{"compound": "tetragonal Ru2 Sc1 V1", "space_group": "P4/mmm, No. 123", "method": "r2SCAN", "G [GPa]": 104, "Young's modulus (Y) [GPa]": 268}
{"compound": "tetragonal Si1 Zr2(211) slab", "space_group": "I4/mcm, No. 140", "method": "r2SCAN+rVV10", "surface energy per unit area [J/m^2]": 2.29}
{"compound": "monoclinic Bi1 K1 O2", "space_group": "C2/c, No. 15", "method": "HSEsol", "E_form [eV per atom]": -1.37}
{"compound": "cubic Cu2 Mg3(310) slab", "space_group": "P4_132, No. 213", "method": "r2SCAN", "WF [eV]": 3.75}
{"compound": "rhombohedral Au1 In1 S2", "space_group": "R-3m, No. 166", "method": "HSE06", "theoretical band gap Eg [eV]": 1.84}
{"compound": "HgInAlS4", "space_group": "I-4", "method": "HSE06+D3", "total magnetic moment per atom [μB/atom]": 0.00}
{"compound": "cubic Ru4 Si3 Zn1", "space_group": "Im-3m, No. 229", "method": "r2SCAN", "E_form [eV per atom]": -0.51}
{"compound": "triclinic Ge16 Mo1 N1 Si31 Sn15", "space_group": "P1, No. 1", "method": "r2SCAN", "E_form [eV per atom]": 0.15}
{"compound": "monoclinic Nd1 O8 Si1 Ta1 Th1", "space_group": "C2, No. 5", "method": "r2SCAN", "static εr": 19.1}
{"compound": "monoclinic Ga3 Ge2 In1 S2(30-1) slab", "space_group": "C2, No. 5", "method": "r2SCAN", "surface energy per unit area [J/m^2]": 0.67}
{"compound": "YMg2Au", "space_group": "Cmcm", "system": "(041) surface", "method": "r2SCAN", "surface energy per unit area [J/m^2]": 1.09}
{"compound": "NaLa2CoZnB", "space_group": "P4/nmm", "method": "r2SCAN+rVV10", "K0 [GPa]": 33}
{"compound": "NiVTcO7", "space_group": "R-3", "method": "r2SCAN+U+rVV10", "G [GPa]": 40, "Young's modulus (Y) [GPa]": 96}
{"compound": "orthorhombic O2 Ti1", "space_group": "Fmm2, No. 42", "method": "r2SCAN", "theoretical band gap Eg [eV]": 2.35, "experimental value": "O2 Ti1 (anatase, I41/amd): band gap = 3.2 eV (bulk value)"}
{"compound": "triclinic Mn2 O6 Sb1 Sc1", "space_group": "P1, No. 1", "method": "r2SCAN+U", "volume per atom [Å³/atom]": 12.2}
{"compound": "monoclinic Be1 Ge48 Ti47", "space_group": "Pm, No. 6", "method": "r2SCAN", "total magnetic moment per atom [μB/atom]": 0.00}